Simulation summary

* Si dangling bond (backed by three O) with added H near the interface of SiO2 on Si(111), within non-crystalline SiO<sub>2</sub>, 4.8 Å from interface no. 2: HSE06 hybrid DFT (remark: one site in one model; a lower structure may be missing; this method missed its lab check) passivation energy relative to H<sub>2</sub> molecules (negative if exothermic) with the Fermi level at Si midgap -2.00 eV
* N diffusion into the Mo(110) surface, 5.3 N/nm² (3/cell), weakest-bound adatom, surface → subsurface (≤ 2.15 Å deep), most stable site of each, rest on the surface: RPBE on rescaled rev-vdW-DF2 geometries (remark: not checked against measurements) overall barrier height excluding zero-point energy 2.33 eV